Computed values

Q: What does r2SCAN meta-GGA give for Fe4Rh5Cu in P4/mmm?
A: The total magnetic moment per atom is 1.8 μB/atom.

Q: What does WC give for CuAuAl2Se4 in No. 82?
A: The directionally averaged hole effective mass (harmonic mean) is 0.270 m₀ and the largest normal-mode wavenumber at the simulation cell's Brillouin-zone center is 368.9 cm⁻¹.